a parallel bilayer of WSe2 midway between AbA BcB and AbA CaC stacking, at -2% biaxial strain, sites lettered from the bottom, anions in capitals
functional: HSE06-D3(BJ) on r²SCAN+rVV10 geometries
remark: not checked against measurements; sensitive to the layer spacing, which this method didn't relax
energy relative to AbA BcB stacking: 28.65 meV per unit cell

bare W(110), reaction AlMe2(OiPr) → AlMe(OiPr)* + Me* (AlMe2(OiPr) = isopropoxodimethylaluminium) at a full inhibitor layer of (dimethylamino)trimethylsilane (bound by SiMe3(NMe2) → SiC5H14N* + ½ H2; 2.0 per nm²), 1.48 nm² cell
functional: r²SCAN+rVV10
remark: not checked against measurements; from a constrained structure, not a true saddle; the top may be a constrained point on the way into the layer
transition-state energy (relative to the separated reactants): -0.03 eV
shift of the transition-state energy by the inhibitor (inhibited less uninhibited surface, each at its best site): 2.95 eV

amorphous gallium-zinc oxide (1:2 Ga:Zn), O atom (bonded to 1 Ga and 2 Zn; 3.10 Å from the defect) at interstitial H (charge -1; as a hydroxyl; nearest metals Ga at 2.4 Å, Zn at 2.5 Å, Zn at 2.5 Å, Zn at 2.6 Å and Zn at 3.0 Å)
functional: DFT-r2SCAN
remark: not checked against measurements; a learned potential made the glass; it may ionize in a larger cell; metals trap two of the electrons, and in HSE06 such forms are almost never as stable as charge +1; without the cell's charged background, about 0.2 eV higher per unit of positive charge; with the core hole its sign may differ
initial-state O 1s binding-energy shift (relative to its element's mean in the defect-free film): -0.20 eV
initial-state O 1s binding-energy shift (relative to the same atom without the defect): -0.08 eV

Si (Fd-3m) substitutionally doped with 1.5×10²¹ cm⁻³ Sb (3.12 at.%), neutral dopants on a regular lattice, r2SCAN cell of the dopant-free crystal, SOC off
functional: HSE06 on r²SCAN geometries
remark: not checked against measurements
dopant scattering potential for electrons (rms matrix element times cell volume, between states 1.15 Å⁻¹ apart and 0.13 eV from the band edge): 37 eV Å³

gaseous TaCl2(OMe), name: dichloro(methoxo)tantalum
functional: binary-encounter-Bethe (BEB) theory on Hartree-Fock orbitals with an ωB97M-V threshold
remark: not checked against measurements; Hartree-Fock's electronic state may differ from DFT's; spin-contaminated
total electron-impact ionization cross section at 50 eV: 14.4 Å²
total electron-impact ionization cross section at 70 eV: 15.2 Å²
total electron-impact ionization cross section at 100 eV: 14.7 Å²
total electron-impact ionization cross section at 200 eV: 11.6 Å²
total electron-impact ionization cross section at 500 eV: 6.81 Å²
total electron-impact ionization cross section at 1000 eV: 4.13 Å²

neutral Ag atom interacting with a neutral Te atom in vacuum, collision: head-on, energy: CM frame, electronic state: lowest found
functional: scalar-relativistic Hartree-Fock
remark: not checked against measurements
distance of closest approach (at 1000 eV): 0.725 Å
distance of closest approach (at 3000 eV): 0.524 Å

gas-phase dissociative electron attachment e⁻ + Mo(tBu)F5 → Mo(tBu)F4 + F⁻
functional: PBE0-D3(BJ)//ωB97X-D3(BJ)
remark: not checked against measurements
thermochemical threshold energy at 0 K: 0.01 eV

gas-phase reaction MoCl5 + Si(NH2)(OSiH3)3 → Mo(NHSi(OSiH3)3)Cl4 + HCl, second reactant: a molecular model of an amino group on oxide; surface modeled: silicon oxynitride
functional: ωB97M-V//ωB97X-D3(BJ)
Eckart tunneling factor at the highest transition state (100 °C): 1.2
Eckart tunneling factor at the highest transition state (200 °C): 1.2
Eckart tunneling factor at the highest transition state (300 °C): 1.1
Eckart tunneling factor at the highest transition state (400 °C): 1.1

gaseous GaCl3(NHMe2)⁺, doublet, in loosely held pieces, cation of: trichloro(dimethylamine)gallium
functional: ωB97X-D3(BJ)
Hirshfeld charge on the Ga atom: 0.56 e
least positive Hirshfeld charge on one Cl atom: -0.16 e
most positive Hirshfeld charge on one Cl atom: -0.10 e
Hirshfeld spin population on the Ga atom: 0.00
lowest Hirshfeld spin population on one Cl atom: 0.00
highest Hirshfeld spin population on one Cl atom: 0.01

diamond-cubic Ge (Fd-3m), vacancy of Ge next to interstitial O, at the measured lattice, charge -1, spin 1/2, about Cs symmetry, nucleus: Ge with 3 Ge at 2.46 to 2.55 Å, with the most spin
functional: PBEsol on HSE06 geometries
remark: probably depends on the cell's size; sensitive to the k-mesh; the isotropic part lacks core polarization
isotropic ⁷³Ge hyperfine coupling a: -131 MHz
axial ⁷³Ge hyperfine coupling b (A∥ = a + 2b): -4.64 MHz

gaseous GaMe3(OMe2), name: (dimethyl ether)trimethylgallium
functional: ωB97M-V without VV10//ωB97X-D3(BJ)
dipole moment: 3.54 D

cyclo[CH(SiH)CHCHCHCH] adsorbed on Si-terminated ZrSi2(021) (axes c < a < b)
functional: optB88-vdW//rev-vdW-DF2
remark: the same calculation in rev-vdW-DF2 missed its lab check
formation energy (against SiH4(g), CH4(g) and H2(g)): 4.80 eV

bare β-Si3N4(0001), surface N atom (bonded to 2 Si, and to C of the adsorbate; 0.4 Å below the adsorbate-free surface's top heavy atom) beside intact adsorbed acetylacetone (enol), coverage 0.67 per nm²
functional: r²SCAN+rVV10
remark: the surface is metastable, as it has a lower form; at best metastable, as a reacted form is lower
shortest bond length N-Si: 1.70 Å
longest bond length N-Si: 1.71 Å
bond length N-C (to the adsorbate): 1.44 Å

amorphous InGaZnO4 (cooled at 270 K/ps), In atom (with a share of the trapped electrons; neighbours O at 2.11, 2.20 and 2.20 Å; nearest metal Zn at 2.87 Å; 3.75 Å from the defect) at an O vacancy holding one H (charge -1; as H on metal; the missing O was bonded to 1 In and 2 Ga; nearest metals Ga at 1.7 Å, Ga at 1.8 Å, In at 2.5 Å, Ga at 3.4 Å and Zn at 3.4 Å)
functional: r²SCAN ΔSCF
remark: not checked against measurements; a learned potential made the glass; metals trap two of the electrons, and in HSE06 such forms are almost never as stable as charge +1; includes a lasting rearrangement of the glass; without the cell's charged background, about 0.2 eV higher per unit of positive charge
core-level In 3d binding-energy shift (relative to its element's mean in the defect-free film): -0.07 eV

the gas-phase silylation TiCpCl3 + Si2H6 → Ti(SiH3)CpCl2 + SiH3Cl
functional: transition-state theory with Eckart tunneling on PBE0-D3(BJ)//ωB97X-D3(BJ)
remark: not checked against measurements
log10 of the rate constant in cm³ molecule⁻¹ s⁻¹ (100 °C, high-pressure limit): -42.1
log10 of the rate constant in cm³ molecule⁻¹ s⁻¹ (200 °C, high-pressure limit): -36.6
log10 of the rate constant in cm³ molecule⁻¹ s⁻¹ (300 °C, high-pressure limit): -33.0
log10 of the rate constant in cm³ molecule⁻¹ s⁻¹ (400 °C, high-pressure limit): -30.4

amorphous SiO2 network, reaction Si-O + HF → Si-F + H-O of one molecule with one Si-O bond, one scissile bond of 1.62 Å selected for a low-lying transition state, with 4 O around the target Si and 2 Si around the leaving O, whose other bond is at 128° to it
functional: rev-vdW-DF2 on r²SCAN+rVV10 geometries
remark: barely checked against measurements; a learned potential made the glass; probably about 0.2 eV too low, to judge by coupled cluster on molecules; the highest of 2 saddles
transition-state energy (relative to the free gas and the empty glass): 0.46 eV
activation barrier (from the molecule's lowest state beside the bond): 0.81 eV